Simulation summary

Pb₃GeO in Pm3̄m / HSE06 / calculated bandgap: 0.00 eV
Pt₄Ag₂InGa in P4/mmm, +2% (001) biaxial strain / r²SCAN / calculated bandgap: 0.00 eV
thiourea (CH₄N₂S) phase VI, at p = 2 GPa / DD-r²SCANH / calculated bandgap: 5.50 eV
Ba3Sr3Pb2SbGe3 in C2, -2% biaxial strain in the (010) plane / r²SCAN / calculated bandgap: 0.00 eV
Rb2K2Cd2SnSi in Amm2 / SCAN0 / calculated bandgap: 1.13 eV
Zr₄TiTaN₆ in Amm2 / WC / calculated bandgap: 0.00 eV
L12 Fe₃Al / HSE06 / calculated bandgap: 0.00 eV [experiment: Fe3Al (Fm-3m): band gap 0 eV (metallic, no gap)]
MnPtNi2 in P4/mmm, on the lattice of MnPtPd2 / PBEsol+DMFT / calculated bandgap: 0.00 eV
Ti2VTe4 in P-1, +1.6% biaxial strain in the (001) plane / r²SCAN / calculated bandgap: 0.00 eV
W₂MoVTe₈ in P3m1, -1.5% (0001) biaxial strain / HSE06 / calculated bandgap: 0.63 eV
TlMnF3 in Pm-3m, -2% uniaxial strain along [001] / PBEsol / calculated bandgap: 1.59 eV
HgPbZn2Te4 in C2/m / SG4 / calculated bandgap: 0.00 eV
Zr₂Ti₂C₃ in C2/m, +1.5% shear deformation between [001] and [010] / SCAN+rVV10 / calculated bandgap: 0.00 eV
ZrMo₆P₄ in P6̄m2 / PBEsol / calculated bandgap: 0.00 eV
ZnY2Pd3 in P4/mmm, -2% biaxial strain in the (001) plane / WC / calculated bandgap: 0.00 eV
C₅H₆N₂O₅ in P1̄ / SCAN / calculated bandgap: 2.90 eV